DFT (LDA) gives Sn₄Pb₂STe₅ [#156] (-3% axial strain in the [112̄0] direction) (remark: doubtful: the gap is so narrow that the bands may be crossed or inverted) a calculated band gap of 0.06 eV.